rev-vdW-DF2 predicts that Al5InSe5S (Cm, monoclinic) has a hole mass (harmonic mean over directions) of 0.386 m_e. hybrid DFT (HSE06) gives Bi2ZnK2Cs2 (R-3m, rhombohedral) a hole mass (harmonic mean over directions) of 1.203 m_e.